Simulation summary

formula & space group & system & functional & remark & result \\
\hline
EuCd2SbAs & P3m1 & superlattice with 1/1 periodicity & RPBE & - & magnetic moment 1.40 μB per atom \\
ordered Hf0.5Zr0.25Ti0.25O2 & P-4m2 & superlattice with 1/1 periodicity & DFT (PBEsol) & doubtful & hole mass (harmonic mean over directions) 1.581 m_e \\
Ga2AlInN2As2 & P3m1 & 1 + 1 superlattice & PET-OMat-S (machine-learned potential) & - & elastic constant C44 32.04 GPa \\
Fe2CoNiB4 & Pm & superlattice with 2/2 periodicity & DFT (PBEsol) & - & density of states within about 0.4 eV of the Fermi level 0.596 states/eV per atom; spin polarisation near the Fermi level -38.37 %; largest spin moment on one atom 0.884 μB \\